{"formula": "tetragonal CaLa₂P₂ (calcium lanthanum phosphide)", "sg": "P4/mbm", "xc": "r2SCAN+rVV10", "imaginary part of the interband dielectric function at 3 eV": 11, "imaginary part of the interband dielectric function at 5 eV": 6.4}